crystal & space group & case & method & result \\
\hline
hexagonal AsMgSTa & No. 186 & without spin polarization & r2SCAN & formation energy -0.87 eV/atom \\
WSe$_2$ containing 10^20.6 Nb atoms/cm³, grown at 1100 °C and anion richness 0.62 (0 = anion-poor, 1 = anion-rich) & - & - & HSE06 with PBEsol spin-orbit shift & acceptor binding energy 0.139 eV \\
hexagonal AgSn$_3$Y$_5$ & No. 193 & - & r2SCAN & atomic volume 26.9 Å^3/atom \\
LiPtIn2 & Fm-3m & (110) surface & r2SCAN & E$_{surf}$ 0.74 J/m² \\